Formula & Space group & Method & E_form [eV atom⁻¹] \\
\hline
CrPO4 & #62 & r2SCAN+U & -2.44 \\